Q: What does r²SCAN give for the neutral Zr vacancy in ZrSnTe4 in Cmc21, orthorhombic (μ_Zr at the Zr-rich limit)?
A: The formation enthalpy is 4.6 eV.

Task: estimate the r²SCAN result for the neutral Zn vacancy in Gd2Zn6Ge3 in P-62m, hexagonal (μ_Zn at the Zn-rich limit).
Answer: formation enthalpy 0.4 eV